First-principles data

According to r²SCAN ΔSCF on r²SCAN+rVV10 geometries, a Si atom (in C5H13O2Si; bonded to 2 O and C, and to O of the surface) of the adsorbed product of the step O-H* + Si(nPr)(OMe)3 → O-Si(nPr)(OMe)2* + MeOH on amorphous SiO2 with 4.1 OH per nm² (coverage 0.69 per nm²) (remark: not checked against measurements; one small patch, and a learned potential made the glass; the surface is metastable, as it has a lower form; the product may have lower forms) has a core-level Si 2p3/2 binding-energy shift (relative to Si bonded to 3 O and C in gaseous Si(nPr)(OMe)3) of 0.97 eV, an initial-state part of the Si 2p3/2 shift (relative to Si bonded to 3 O and C in gaseous Si(nPr)(OMe)3) of 1.56 eV and a final-state (screening) part of the Si 2p3/2 shift (relative to Si bonded to 3 O and C in gaseous Si(nPr)(OMe)3) of -0.59 eV.
According to HSE, an Ir-for-Ga substitution (Ir(Ga)) in GaInO4Zn (space group P2/m, No. 10) (ordered cations, ground-state configuration in each charge state) (remark: not checked against measurements) has a change in defect formation energy at -1.5% volumetric strain under hydrostatic deformation, charge state +2, Fermi level at the VBM of 164 meV, a change in defect formation energy at +1.5% volumetric strain under hydrostatic deformation, charge state +2, Fermi level at the VBM of -156 meV, an E_form(ε_biax = -2%) − E_form(ε_biax = 0), (001) plane, q = +2, E_F = E_V of -49 meV, an E_form(ε_biax = +2%) − E_form(ε_biax = 0), (001) plane, q = +2, E_F = E_V of 7 meV, a formation energy relative to the unstrained crystal at -1% strain under [100] uniaxial stress, charge +2, Fermi energy at the valence band edge of 15 meV and a formation energy relative to the unstrained crystal at +1% strain under [100] uniaxial stress, charge +2, Fermi energy at the valence band edge of -18 meV.
According to harmonic transition-state theory on RPBE//rev-vdW-DF2, the surface step MoCl4* + B* → MoCl3* + BCl* on the (321) face of molybdenum (remark: a lower path, on which other bonds change too, may exist; a reactant or product has no intact minimum) has a log10 of the forward rate coefficient in s⁻¹ per surface site at 200 °C, for unit coverages of the reactants of 3.0, a log10 of the forward rate coefficient in s⁻¹ per surface site at 300 °C, for unit coverages of the reactants of 4.6 and a log10 of the forward rate coefficient in s⁻¹ per surface site at 400 °C, for unit coverages of the reactants of 5.7.
At the r²SCAN+rVV10 level, a vacuum-separated HfO2 (100) slab containing 7 cation layers and constructed from the monoclinic structure (space group P21/c) (clean surface) (remark: this method missed its lab check) shows a percentage change from bulk in the separation of cation layers 1 and 2 (labelled from the surface whose vacuum level is higher) of -2.3 %, a percentage change from bulk in the separation of cation layers 2 and 3 (labelled from the surface whose vacuum level is higher) of 0.2 %, a percentage change from bulk in the separation of cation layers 3 and 4 (labelled from the surface whose vacuum level is higher) of -0.2 %, a percentage change from bulk in the separation of cation layers 4 and 5 (labelled from the surface whose vacuum level is higher) of 0.0 %, a percentage change from bulk in the separation of cation layers 5 and 6 (labelled from the surface whose vacuum level is higher) of -1.5 % and a percentage change from bulk in the separation of cation layers 6 and 7 (labelled from the surface whose vacuum level is higher) of -1.7 %.
According to rev-vdW-DF2, NH adsorbed on N/Ti-terminated TiN(100) has a shortest N–Ti bond length between adsorbate and surface of 1.72 Å and an internal N-H bond length of the adsorbate of 1.02 Å.
At the PBEsol ΔSCF on r²SCAN+rVV10 geometries level, an O atom (in O2; bonded to O, and to N of the surface) of reacted O2 (split into O (on N) and O (on Si)) on NH2/NH-terminated a-Si3N4 (4.3 NH2 nm⁻², 4.3 NH nm⁻²) (adsorbed at a surface density of 0.86 × 10¹⁴ per cm²) (remark: not checked against measurements; one small patch, and a learned potential made the glass; the surface is metastable, as it has a lower form; other products may be lower; less sure, as electrons probably drifted into a level that the hole pulls down) shows an O 1s CLS relative to O coordinated to 2 H in an isolated H2O molecule of -2.81 eV.
According to r²SCAN molecular dynamics, the O knock-on in Al2O3 (α-Al2O3 structure type, 4 coordinating Al atoms, supercell of 190 atoms at 0 K, launched along [-0.77 -0.23 1 0.05] with 24.8 eV of kinetic energy, 53° from the vector to a coordinating atom, O atom 2.5 Å ahead lying 0.6 Å off the recoil line, individual trajectory) has a time at which the potential energy reaches its maximum of 53.6 fs, a PKA displacement at the potential energy maximum of 3.09 Å, a d_min(Al–Al) reached in the cell of 2.45 Å, a minimum Al–O pair separation r_min attained in the simulation box of 1.46 Å and a d_min(O–O) reached in the cell of 1.31 Å.
According to B3LYP-D4/C-PCM, the second transition state in the aqueous cleavage of the Hf-N bond of Hf(NH2)3-NHHf(NH2)3 (a cluster model of a nitrogen-rich nitride of Hf) by HF with H3O⁺ (3 further explicit waters, etchant at 1 mol/L, its parts already together, a path on which the metal first binds the new group; at this point: Hf-N breaks) has a Hf–N(leaving group) distance of 3.309 Å and an imaginary-mode frequency ν_i (magnitude) of 86 cm⁻¹.
According to r²SCAN, an O vacancy (charge +1; the missing O was bonded to 1 In, 1 Ga and 2 Zn; nearest metals Zn at 2.1 Å, Zn at 2.1 Å, In at 2.5 Å, Ga at 2.9 Å and Ga at 3.2 Å) in amorphous phase of In-Ga-Zn-O with 3:1:2 cation stoichiometry (remark: not checked against measurements; a learned potential made the glass; it may ionize in a larger cell; this form is never the stable one in HSE06) has a second-moment width √M_2 of the full In, Ga and H ESR hyperfine envelope of 44.5 mT, an rms EPR linewidth ΔB_rms (whole pattern, In, Ga and H hyperfine structure, top-contributing nucleus left out) of 37.8 mT and a participation ratio (PR) of the spin density as a fraction of a roughly 170-atom cell of 0.093.
At the DD-PBE0 on HSE06 geometries level, interstitial Fe paired with interstitial H (Fe(i)–H(i)) in diamond cubic Si (space group Fd-3m, No. 227) (charge 0, spin 3/2, about Cs symmetry, nucleus: Si with 4 Si at 2.36 to 2.39 Å, 2.94 Å from the atom with the most spin) (remark: the isotropic part lacks core polarization) shows a ²⁹Si isotropic hyperfine coupling constant of -12.5 MHz and an anisotropic HF interaction constant b for ²⁹Si (defined by A∥ = a + 2b) of -0.85 MHz.
According to r²SCAN-D4//ωB97X-D3(BJ), the gas-phase ion-pair formation e⁻ + ZnH(SH) → Zn(SH)⁺ + H⁻ + e⁻ (remark: not checked against measurements) has a minimum energy thermochemically required for the reaction at 0 K of 10.94 eV.
At the rev-vdW-DF2 level, the loss of one H atom from adsorbed Ru(CH2CHCH2) to the Ru(0001) surface, leaving Ru(CH2CCH2)* and H* (remark: this method missed its lab check) shows an activation energy from the adsorbed reactant of 0.58 eV.